Calculated properties

[DFT (r2SCAN)] MoN (molybdenum mononitride) (space group Pnma), F_i diffusion (remark: not checked against measurements; the small cell strains the saddle, raising its energy): diffusion barrier along [010] without ZPE correction = 1.61 eV, migration energy Em along [010] including zero-point energy = 1.60 eV